[r2SCAN+rVV10] Li2O [Pn-3m]: computed energy band gap = 3.24 eV; vs experimental value: Li2O (Fm-3m): band gap 8.0 eV (single crystal)
[DFT (PBE)] TiW [Cmmm], -3% uniaxial strain along [010]: computed energy band gap = 0.00 eV
[PBE0] GaAl2Sb3 [I-4m2]: computed energy band gap = 1.90 eV
[optB88-vdW] V2WMoS8 [Pmm2], +3% biaxial strain in the (010) plane: computed energy band gap = 0.00 eV
[DFT (PBEsol)] GaSn₃ [Fm3̄m]: computed energy band gap = 0.00 eV
[r2SCAN meta-GGA] LaCu2Si2 [I4/mmm]: computed energy band gap = 0.00 eV; vs experimental value: band gap 0 eV (ThCr2Si2 type, a metal, no gap)
[HSE06 hybrid DFT] BiSb₃Te₆, freestanding sheet: computed energy band gap = 1.08 eV
[WC] ordered HgTe₀.₅S₀.₅ [R3̄m]: computed energy band gap = 0.00 eV